DFT results

DFT-LDA gives alpha-titanium (remark: doubtful) a mean Fermi velocity of 2.483 10⁵ m/s.

rev-vdW-DF2 predicts that Ge3BiGaTe6 (space group No. 160) ((0001) biaxial strain, ε = +2.4%) has a lattice constant a of 4.296 Å, a lattice constant c of 60.58 Å, a density of 6.492 g/cm³, a mean distance to the nearest neighbour of 2.920 Å, a shortest distance from Ge to its first shell of neighbours of 2.852 Å and a longest distance from Ge to its first shell of neighbours of 3.170 Å.

GGA-PBEsol gives zirconium germanate (ZrGeO4) (space group No. 119) (remark: doubtful) a hole mass (harmonic mean over directions) of 5.155 m_e.

DFT-LDA predicts that GeTiCSn (space group No. 25) (under biaxial strain of +1% in the (001) plane, other dimensions fixed) has a calculated band gap of 0.0 eV.